Crystal	Space group	System	Method	Remark	Result
InS	Pnnm	+1.6% biaxial strain in the (001) plane	DFT (PBEsol)	doubtful: it relaxed to a cell whose proportions differ from the given one's by over 8%	E(ε) − E(0) 2.965 meV atom⁻¹; direction-averaged in-plane stress σip (positive for tension) 1.377 GPa
Y4Te3S4	C2/m, no. 12	+1.2% shear strain between [100] and [010]	r2SCAN meta-GGA	-	E(ε) − E(0) 0.301 meV atom⁻¹; shear component of the stress tensor 0.288 GPa
GeSi2C2Sn	P3m1, no. 156	+1.8% shear strain between [1-100] and [11-20]	PET-MAD-S 1.6 (machine-learned potential)	-	E(ε) − E(0) 1.082 meV atom⁻¹; shear component of the stress tensor 1.287 GPa
Mg2Cd2HgTe5	Imm2, no. 44	-0.8% biaxial strain in the (100) plane	MACE-MPA-0 (machine-learned potential)	-	E(ε) − E(0) 0.817 meV atom⁻¹; direction-averaged in-plane stress σip (positive for tension) -0.453 GPa
Li3NbS3Te	R3m	+2% biaxial strain in the (0001) plane, other dimensions held	r2SCAN meta-GGA	-	E(ε) − E(0) 1.830 meV atom⁻¹; direction-averaged in-plane stress σip (positive for tension) 0.479 GPa
half-Heusler TiPtGe	F-43m, no. 216	+3% biaxial strain in the (110) plane	mBEEF	-	E(ε) − E(0) 27.55 meV atom⁻¹; direction-averaged in-plane stress σip (positive for tension) 8.076 GPa
In2AlP2As	P3m1, no. 156	+1% biaxial strain in the (0001) plane	GFN1-xTB (tight binding)	-	E(ε) − E(0) 1.542 meV atom⁻¹; direction-averaged in-plane stress σip (positive for tension) 0.988 GPa
GaAlB2P4	Pm, no. 6	-1.6% biaxial strain in the (100) plane	DFT (PBEsol)	-	E(ε) − E(0) 6.918 meV atom⁻¹; direction-averaged in-plane stress σip (positive for tension) -4.504 GPa
palladium dioxide (PdO2)	P63mc, no. 186	+1.5% biaxial strain in the (0001) plane, other dimensions held	r2SCAN+D3(BJ)	-	E(ε) − E(0) 6.093 meV atom⁻¹; direction-averaged in-plane stress σip (positive for tension) 6.038 GPa
hafnium triselenide (HfSe3)	P21/m, no. 11	+1.5% uniaxial strain along [010]	r2SCAN+D3(BJ)	-	E(ε) − E(0) 2.050 meV atom⁻¹; tension-positive uniaxial stress 1.885 GPa
B2NP	R3m	+1.5% biaxial strain in the (0001) plane	SOGGA	-	E(ε) − E(0) 5.712 meV atom⁻¹; direction-averaged in-plane stress σip (positive for tension) 7.289 GPa
InAlS3	R3c, no. 161	-4.5% uniaxial strain along [0001], other dimensions held	DFT (PBEsol)	-	E(ε) − E(0) 17.43 meV atom⁻¹; tension-positive uniaxial stress -6.572 GPa
Sr3PdAs4	Immm, no. 71	+2.4% biaxial strain in the (001) plane, other dimensions held	HSE12s	-	E(ε) − E(0) 11.67 meV atom⁻¹; direction-averaged in-plane stress σip (positive for tension) 2.721 GPa
K2NiF4-type barium orthostannate	-	+1.5% uniaxial strain along [100]	rigid-ion Morse (force field)	-	E(ε) − E(0) 1.739 meV atom⁻¹; tension-positive uniaxial stress 2.233 GPa
galena (lead sulfide)	-	+3% uniaxial strain along [110]	rVV10	-	E(ε) − E(0) 4.561 meV atom⁻¹; tension-positive uniaxial stress 1.791 GPa
In3AlPAs3	R3m	+3% uniaxial strain along [1-100], other dimensions held	MACE-MPA-0 (machine-learned potential)	-	E(ε) − E(0) 7.215 meV atom⁻¹; tension-positive uniaxial stress 2.767 GPa